1. rhombohedral TiGa₃O₆ (space group R3, No. 146): optB88-vdW (remark: doubtful: it includes the strain energy of another functional's geometry) energy of mixing from Ga2O3 and Ti2O3 in the R-3c structure 66.73 meV/atom